Cr<sub>3</sub>Mo<sub>3</sub>Si<sub>2</sub> in R32 by r²SCAN -> θ<sub>CW</sub> 33 K
Ni<sub>3</sub>Sn<sub>4</sub>(100)/LaBO<sub>3</sub>(100) interface by r2SCAN+rVV10 (remark: this method failed a lab check: work of separation) -> work of interfacial separation 0.90 J m⁻²
yavapaiite-type BaGeP<sub>2</sub>O<sub>8</sub> in C2/m, native Ba interstitial (Ba<sub>i</sub>) by r2SCAN with HSE06 band edges (remark: further charges may be stable) -> (0/+2) defect level above the top of the valence band 4.11 eV, (0/+2) defect level below the bottom of the conduction band 2.43 eV
Au2GaSn in Pmmn, 197Au Mössbauer spectrum by r²SCAN -> quadrupolar splitting for Au -1.40 mm/s, V<sub>zz</sub>(Au) -13.2 ×10²¹ V/m², Au-site field-gradient asymmetry parameter 0.08
NiCo<sub>5</sub> in Cmmm by r2SCAN + spin-orbit coupling -> orbital moment μ<sub>L</sub> of Ni for b-axis magnetisation 0.045 μB
2H-gadolinium diiodide by r2SCAN + spin-orbit coupling -> Gd orbital moment for magnetization along the c axis -0.033 μB, I orbital moment for magnetization along the c axis 0.004 μB, m<sub>orb</sub>(Gd) for M ∥ a -0.016 μB, m<sub>orb</sub>(I) for M ∥ a 0.003 μB
Gd2S3-type yttrium oxide, La substitutional on Y (La<sub>Y</sub>), Wyckoff 4c, x = 0.18, y = 0.25, z = 0.2, in the chemical potential limit that most favors the defect by r2SCAN with HSE06 band edges (remark: further charges may be stable) -> formation energy at the VBM for charge state 0 0.55 eV
BeZn<sub>2</sub>O<sub>3</sub> in Imm2, vanadium substitutional on Zn, at the defect's most favorable μ limit by r2SCAN with HSE06 band edges (remark: further charges may be stable) -> formation energy for E<sub>F</sub> in the middle of the band gap -0.04 eV
PtCo<sub>5</sub> in Amm2 by r²SCAN -> V<sub>zz</sub>(Pt) -8.16 ×10²¹ V/m², Pt-site field-gradient asymmetry parameter 0.61
barium metatantalate in P-31m, C substitutional on O (C<sub>O</sub>), at the defect's most favorable μ limit by r2SCAN with HSE06 band edges (remark: further charges may be stable) -> formation energy at the VBM for charge state +3 -2.60 eV
AgCuGa2Te2Se2 in C2 by r2SCAN+rVV10 -> u<sub>rms</sub>(Se) along a at 298 K 0.108 Å, square root of the b-axis mean-square displacement of Se at 298 K 0.114 Å, rms thermal displacement of Se atoms parallel to c at 298 K 0.110 Å
Ba3Tb2IrO9 in P-3m1, 193Ir Mössbauer spectrum by r²SCAN -> quadrupolar splitting for Ir 0.22 mm/s, V<sub>zz</sub>(Ir) 1.40 ×10²¹ V/m², Ir-site field-gradient asymmetry parameter 0.22
Ga<sub>2</sub>MnNb<sub>3</sub>C<sub>2</sub> in P3m1 by r2SCAN + spin-orbit coupling -> anisotropy constant K 0.41 MJ/m³, E<sub>MAE</sub> 0.28 meV per magnetic atom, anisotropy field B<sub>a</sub> 3.2 T, magnetic hardness parameter κ 2.25, theoretical limit of the magnetic energy product (BH)_max 20 kJ/m³
Mo<sub>5</sub>Si<sub>3</sub>(110)/trigonal SiO<sub>2</sub>(01-11) interface by r2SCAN+rVV10 (remark: this method failed a lab check: work of separation) -> work of interfacial separation 1.55 J m⁻²
SiGe–a-Ca<sub>2</sub>Sc<sub>2</sub>O<sub>5</sub> interface by r²SCAN (remark: a learned potential made the glass; this method failed its lab check) -> volumetric mass density of the gate dielectric 3.201 g/cc, ε<sub>inf</sub> (insulator) 3.581
anatase TiO2 in I41/amd, Nb on Ti's site next to a vacancy of Ti by HSE06 (remark: the host may rearrange around v_Ti(0)) -> complex binding energy (energy released on pairing) for Fermi energy at mid-gap 0.40 eV
In<sub>2</sub>TiMg in P4/mmm by r²SCAN (remark: elastically unstable) -> single-crystal elastic constant C44 -10.3 GPa
LaAgTiO4 in P4/nmm by r2SCAN + spin-orbit coupling -> undoped conductivity σ divided by scattering time τ at 900 K 7.4e-05 ×10¹⁸ per Ω m s
PtPd<sub>4</sub> in I4/m by r2SCAN + spin-orbit coupling -> Pd orbital moment for magnetization along the c axis 0.025 μB, Pt orbital moment for magnetization along the c axis 0.233 μB, m<sub>orb</sub>(Pd) for M ∥ a 0.025 μB, m<sub>orb</sub>(Pt) for M ∥ a 0.233 μB
ZnIrB in P2<sub>1</sub>/m by r²SCAN -> B-site field-gradient asymmetry parameter 0.00
Pbcn Mo2C(010) on Pnma BaSi2O5(100) by r2SCAN+rVV10 with HSE06 band edges (remark: this method failed a lab check: a barrier's change between two metals on one substrate) -> n-type barrier height 1.07 eV, p-type barrier height 5.60 eV
Ir<sub>2</sub>NiLa<sub>6</sub> in P2<sub>1</sub>/c, Mössbauer hyperfine parameters of 193Ir by r²SCAN -> quadrupolar splitting for Ir -3.93 mm/s, V<sub>zz</sub>(Ir) -25.5 ×10²¹ V/m², Ir-site field-gradient asymmetry parameter 0.12
wolframite-type gallium tantalate, W substitutional on Ta (W<sub>Ta</sub>) by r2SCAN with HSE06 band edges -> luminescence band width at 300 K for capture of a hole by the defect with charge 0 0.68 eV
L10 MnGa in P4/mmm by r2SCAN + spin-orbit coupling -> Mn orbital moment for magnetization along the c axis 0.014 μB, m<sub>orb</sub>(Mn) for M ∥ a 0.010 μB